compound, space group, system, functional, remark, result
amorphous Al2O3 with 7.2 F per nm², -, "ligand transfer F* + SiCl2(CH3)2 → Cl* + SiFCl(CH3)2, which hands Cl to a top Al atom (originally bonded to 2 O and 2 F), 1.11 nm² cell", transition-state theory on r2SCAN+rVV10, "this method missed its lab check on barriers; one patch of a glass that a learned potential made; the barrier may be largely the molecule's release from another site; the surface is metastable, as it has a lower form", "common logarithm of the reaction frequency per free site in s⁻¹ at 150 °C, gas supplied at 1 Torr -1.1; common logarithm of the reaction frequency per free site in s⁻¹ at 250 °C, gas supplied at 1 Torr -0.9; common logarithm of the reaction frequency per free site in s⁻¹ at 350 °C, gas supplied at 1 Torr -0.7; log10(k/s⁻¹) from the adsorbed state at 150 °C 2.7; log10(k/s⁻¹) from the adsorbed state at 250 °C 4.5; log10(k/s⁻¹) from the adsorbed state at 350 °C 5.6"
underdense amorphous InGaZnO4 of density 5.24 g/cm³, -, "O atom (bonded to 2 In and 1 Ga; 2.99 Å from the defect) at interstitial H (charge -1; as a hydroxyl; nearest metals Ga at 2.3 Å, Zn at 2.6 Å, Ga at 2.7 Å, Ga at 3.0 Å and In at 3.6 Å)", r2SCAN, "not checked against measurements; a learned potential made the glass; metals trap two of the electrons, and in HSE06 such forms are almost never as stable as charge +1; without the cell's charged background, about 0.2 eV higher per unit of positive charge; with the core hole its sign may differ", initial-state O 1s core-level binding energy shift relative to the O average in the defect-free film -0.23 eV; initial-state chemical shift of the O 1s XPS binding energy from the same atom's defect-free value -0.06 eV
pristine (100) surface of TiN, -, "reaction IiPr → C9H15N2* + H* (by C-H scission, on the surface's metal atoms; IiPr = 1,3-diisopropylimidazol-2-ylidene), slab cell with a surface area of 1.16 nm²", RPBE//r2SCAN+rVV10, r2SCAN+rVV10 missed its lab check on barriers, apparent activation energy relative to the separated reactants 2.03 eV
"SiI4/m-HfO2(-111) adsorption system, fluorinated surface with 18.3 fluorine atoms/nm²", -, "adsorbed without dissociation, 0.76/nm²", r2SCAN+rVV10, "the surface is metastable, as it has a lower form", "E_def,surf 0.03 eV; energy cost of distorting the adsorbate from its free geometry to its adsorbed geometry 0.01 eV; interaction energy of the deformed adsorbate and surface -0.64 eV; nonlocal correlation contribution to the adsorption energy (dispersion) -0.47 eV; adsorption-induced change in zero-point energy 0.01 eV; ω_max of the adsorbate (harmonic) 411 cm⁻¹"
amorphous SiO2 with 4.1 OH per nm², -, "reaction O-H* + MoOCl4 → O-MoOCl3* + HCl at a full inhibitor layer of ethanol (bound by EtOH + OH* → C2H5O* + H2O; 3.4 per nm²), less one molecule per cell,, 1.45 nm² cell, gas at 10 Pa", transition-state theory on rev-vdW-DF2//r2SCAN+rVV10, not checked against measurements; an unconfirmed saddle; one patch of a glass that a learned potential made; the slab has a lower form; with estimated vibrations, "Arrhenius activation energy of the reaction from the adsorbed state at 400 °C 0.79 eV; lg(k/s⁻¹) for the reaction starting from the adsorbed state, 400 °C 7.3; log10 of the rate constant of the reverse reaction in s⁻¹ at 400 °C 10.7; log10 of the reaction probability at 400 °C -4.4"
diamond cubic silicon, -, "Ta_i center, charge +2, spin 3/2, about Td symmetry, nucleus: Si with 4 Si at 2.35 to 2.36 Å, 5.96 Å from the atom with the most spin, mean of 12 alike", r2SCAN on HSE06 geometries, sensitive to the k-mesh, atomic spin population (Voronoi partitioning) 0.010 electrons
adsorbed SiH3SiH2 on Ru(10-15), -, -, rev-vdW-DF2, "this method missed its lab check; an adsorbate has partly split; some starts fell apart, so it may be short-lived", formation energy referenced to gas-phase SiH4 and H2 -4.10 eV
2H-molybdenum disulfide, -, "H_i center, 2H polytype, at the measured lattice, charge -1, atom: S with 3 Mo at 2.39 to 2.41 Å, 4.5 Å from the defect", r2SCAN ΔSCF, "such values missed their lab check, which had only other elements", change in sulfur 2p binding energy from its perfect-crystal value -0.47 eV; initial-state S 2p binding-energy shift with respect to the pristine crystal -0.44 eV; final-state relaxation contribution to the S 2p BE shift from the perfect-lattice value -0.03 eV
ferroelectric o-phase (Pca21) Hf0.5Zr0.5O2 (001) layer between two grounded W (110) contacts, -, "single-domain ordered-alloy slab with 8 cation planes, bcc tungsten strained to fit it, atomically abrupt interfaces, polarization measured from the cubic fluorite structure", r2SCAN+rVV10, not checked against measurements, minimum in-plane principal strain applied to the electrode to match the film (positive for tension) 0.3 %; algebraically larger principal strain of the electrode made commensurate with the film (compression negative) 2.1 %
SiCl2SiCl3 on the silicon-terminated (021) surface of C49-phase TiSi2 (lattice parameters a < c < b), -, -, rev-vdW-DF2, this method missed its lab check, "formation energy referenced to gas-phase HCl, SiH4 and H2 -4.94 eV"
SrTiO3 glass, -, "reaction Sr-O + H2O → Sr-OH + H-O of one molecule with one Sr-O bond, at one 2.59 Å bond picked as typical, with the attacked Sr bonded to 7 O, and the leaving O to 1 Ti and 3 Sr at angles of 106°, 110° and 118° to the bond, with the molecule beside it, before it reacts", r2SCAN+rVV10, a learned potential made the glass; other bonds change too, d(Sr–O) between the attacked and leaving atoms 2.57 angstrom; distance of the molecule's oxygen atom from the attacked strontium atom 2.95 angstrom; distance d(O–H) between the molecule's O and the H being transferred 0.99 angstrom; O···H distance (leaving atom to transferred atom) 4.37 angstrom
bare W(110), -, "methoxo(methyl)bis(methylcyclopentadienyl)hafnium adsorbed on a full inhibitor layer of butylphosphonic acid (bound by BuPO3H2 → PC4H10O3* + ½ H2; 5.4 per nm²), less one molecule per cell,, 1.48 nm² cell, gas at 10 Pa", transition-state theory on r2SCAN+rVV10, not checked against measurements; the reference layer relaxed to a lower form; with estimated vibrations, "base-10 logarithm of the equilibrium fractional coverage of the intact adsorbate at 250 °C, without reactions -9.6"
clean (110) surface of molybdenum, -, "inhibitor layer of butyltrihydroxysilane (bound by Si(nBu)(OH)3 → SiC4H11O3* + ½ H2), slab cell with a surface area of 1.54 nm²", RPBE//r2SCAN+rVV10, r2SCAN+rVV10 missed its lab check on layers' densities and losses, coverage-dependent reaction energy per added molecule (3.9 to 4.6 molecules per nm²) 0.01 eV
monoclinic (P21/c) Hf0.5Zr0.5O2 with S on 3.12% of the anion sites, -, "fully relaxed, single Hf16Zr16O62S2 SQS", r2SCAN+rVV10, -, mean net Bader charge of Hf 2.72 e; mean net Bader charge of Zr 2.66 e; mean net Bader charge of O -1.35 e; mean net Bader charge of S -1.14 e
gaseous RuH(OB(OSiH3)2)(C2H5)Cp(CO), -, -, ωB97X-D3(BJ), "a species has a lower, rearranged form", μ 5.26 D
amorphous In-Ga-Zn oxide (In:Ga:Zn = 1:4:1), -, "Zn atom (neighbours O at 1.95, 1.97, 2.05 and 2.09 Å; nearest metal Ga at 3.21 Å; 3.27 Å from the defect) at an O vacancy (charge +1; the missing O was bonded to 3 Ga; nearest metals Ga at 1.8 Å, Ga at 2.4 Å, Ga at 2.8 Å, Ga at 2.9 Å and Ga at 3.1 Å)", r2SCAN, not checked against measurements; a learned potential made the glass; the isotropic part lacks core polarization; this form is never the stable one in HSE06, zinc-67 isotropic hyperfine constant 1.3 MHz; principal ⁶⁷Zn hyperfine coupling constant of smallest magnitude 0.0 MHz; intermediate-magnitude principal value of the ⁶⁷Zn hyperfine tensor 1.4 MHz; principal value of A(⁶⁷Zn) with the largest magnitude 2.6 MHz
Al impurity replacing Hf at the 180° DW on (110) in the polar o-phase (Pca2_1) of Hf0.5Zr0.5O2, -, "with the tetragonal pattern reversed and the polar layers in register, cations ordered in planes that alternate along c, charge -1, defect at (0.5, 0.5, 0) of the non-polar parent's cell, one defect per 74 Å² of wall, wall moving with oxygen crossing the cation plane", LDA on r2SCAN+rVV10 geometries, "not checked against measurements; depends on the cell's width; uncorrected for its images' field, which can attract the wall", "barrier to the wall stepping through the defect in the more favorable direction 0.307 eV; energy barrier for the domain wall to step through the defect in the harder direction 0.531 eV; overall migration barrier of the domain wall past the defect in the easier direction 0.459 eV; largest overall uphill energy for the domain wall to get past the defect, harder of the two directions 0.618 eV"
CH3NCH2 adsorbed on Si-terminated CoSi2(111), -, -, detailed balance with unit sticking on r2SCAN+rVV10//rev-vdW-DF2, the same calculation in rev-vdW-DF2 missed its lab check on binding energies, log10 k_des (s⁻¹) at 200 °C 0.3; log10 k_des (s⁻¹) at 300 °C 3.4; log10 k_des (s⁻¹) at 400 °C 5.6
N(CH3)2/Al3Ti(110) adlayer system with Al termination, -, lateral cell area: 1.4 nm², rev-vdW-DF2, -, Φ at 5.7 adsorbates per nm² 3.31 eV; Φ at 6.4 adsorbates per nm² 3.24 eV; mean atoms-in-molecules (Bader) net charge per adsorbate at 6.4 per square nanometre -0.89 e
Cu (copper), No. 225, "cleavage along a (111) plane doped with Sn at Cu sites, 4.52 Sn atoms/nm² (1 per 4 primitive in-plane cells), charge-neutral supercell, cleavage plane between atomic layers 2.06 Å apart, Sn in the crystal prior to cleavage", r2SCAN, -, Sn Bader charge 0.39 e; minimum Sn-Cu distance 2.527 angstrom; dilation normal to the plane of the sheet 0.28 angstrom
reaction Ir(EtCp)(chd)* → Ir(cyclo[C(CHCH3)CHCHCHCH])(chd)* + H* on Ir(111) precovered with 5.0 O per nm², -, "1.61 nm² cell, chd: 1,3-cyclohexadiene", harmonic transition-state theory on rev-vdW-DF2, "this method missed its lab check on clean surfaces' barriers; an adsorbed state may be short-lived; may be too fast, as any rise to the separated fragments isn't counted", decadic logarithm of the forward rate coefficient in s⁻¹ at 200 °C 7.1; decadic logarithm of the forward rate coefficient in s⁻¹ at 300 °C 8.0; decadic logarithm of the forward rate coefficient in s⁻¹ at 400 °C 8.7
Zn-Ti co-doped wurtzite Al0.67Sc0.33N with 4.17% Zn and 4.17% Ti on the cation sites, -, "no applied stress, one SQS realization with cell contents Al28Sc16Ti2Zn2N48, uniformly poled (one domain)", PBEsol, not checked against measurements, stiffness coefficient C11 286 GPa; stiffness coefficient C12 149 GPa; stiffness coefficient C13 134 GPa; stiffness coefficient C33 168 GPa; stiffness coefficient C44 93 GPa
fluorine substituting for oxygen in amorphous indium gallium zinc oxide (In:Ga:Zn = 1:1:2), -, "on O site, pre-defect bond distances to Ga/Zn/Zn = 1.82/1.96/1.97 Å", r2SCAN, a learned potential made the glass; not checked against measurements; one site in one model, "energy of the oxygen vacancy filling reaction with half a molecule of F2 (defect charge 0 unfilled and +1 filled, Fermi level at the conduction band minimum, negative if favoured) -4.78 eV; energy of the oxygen vacancy filling reaction with half a molecule of F2 (defect charge +2 unfilled and +1 filled, Fermi level at the conduction band minimum, negative if favoured) -4.67 eV"
CH2CC* → CHCC* + H* on the Si-terminated Mo5Si3(110) surface, -, -, rev-vdW-DF2, -, "length of the breaking C-H bond in the transition state 1.56 angstrom; transition-state imaginary-mode wavenumber with immobile slab atoms, sign dropped 1207 cm⁻¹; q_Bader(ads) at the TS -1.56 e; zero-point energy correction to the forward activation energy -0.19 eV"